| compound | symmetry | functional | result |
|---|---|---|---|
| intermetallic Mg₅CuAg₆ | Immm | r2SCAN | mean Bader charge (Mg) 1.55 e; mean Bader charge (Cu) -0.03 e; mean Bader charge (Ag) -1.29 e |
| rubidium lanthanum cerium telluride Rb₂LaCeTe₄ | P2/m | r²SCAN+rVV10 | field gradient Vzz (La) 2.07 ×10²¹ V/m²; field gradient's asymmetry (La) 0.13; quadrupole coupling size (La) 10.3 MHz; highest NQR line (La) 2.21 MHz |
| intermetallic Ca₄ScZn₅ | P4/mmm | r2SCAN | calculated band gap 0.00 eV |
| Cs₃AsSe₄ | Pnma | r2SCAN | r2SCAN gap without the coupling 1.82 eV |
| intermetallic RhSn | P6/mmm | r2SCAN | colour CIELAB (L*) 80; colour CIELAB (a*) 2; colour CIELAB (b*) 9; colour CIELAB (C*) 10 |
| TlIBr4 | C2/c | r²SCAN+rVV10 | calculated band gap 1.18 eV |
| strontium bismuth sulfide Sr₂BiS₄ | Pbam | r²SCAN+rVV10 | colour CIELAB (L*) 46; colour CIELAB (a*) -4; colour CIELAB (b*) -10; colour CIELAB (C*) 11 |
| thallium gallium chromium chloride Tl₂GaCrCl₆ | P1̄ | r²SCAN+U+rVV10 | electron effective mass 3.60 electron masses |